First-principles data

Compound	Symmetry	Theory	r2SCAN volume at 300 K including vibrational effects [Å³/atom]
rhombohedral Al4CdAs4S	R3m, #160	r²SCAN, at 300 K with vibrations	23.42
HgTi3N2	P63/mmc	r²SCAN, at 300 K with vibrations	12.74
orthorhombic AlSc3Si2	Cmcm, #63	r²SCAN, at 300 K with vibrations	19.26
tetragonal InCu2BSe4	I-4, #82	r²SCAN, at 300 K with vibrations	20.83